hydroxyl-terminated α-Al₂O₃(0001) at a bridging OH coverage of 15.3 nm⁻², O atom (in C10H14IrO4; bonded to C; accepting 2 H bonds from O) of the adsorbed product of the step O-H* + Ir(acac)3 → O-Ir(acac)2* + Hacac, θ = 0.73 nm⁻²; r2SCAN+rVV10 (remark: the product may have lower forms); bonded O–C distance 1.25 Å; shortest accepted hydrogen-bond distance r(H···A) with O as donor 1.77 Å; z − z(top heavy atom of the adsorbate-free surface) 2.2 Å